NiBi4 (P4/nbm), (100) surface, 9.7 Å film by PBEsol → mean distance to the nearest neighbour 2.664 Å, distance between the film's outermost nuclei 8.519 Å, shortest distance between two atoms 2.602 Å
orthorhombic Ge1 La3 S2 (Immm), (010) face, 8.9 Å film by r2SCAN → mean distance to the nearest neighbour 2.950 Å, distance between the film's outermost nuclei 6.079 Å, shortest distance between two atoms 2.885 Å